formula	symmetry	method	first-neighbor distance r(Pd–F) [Å]	first-neighbor distance r(Zn–F) [Å]	first-neighbor distance r(Rb–F) [Å]
Pd₃ZnRb₂F₁₂	C2/m	DFT (r2SCAN)	1.93	1.98	3.01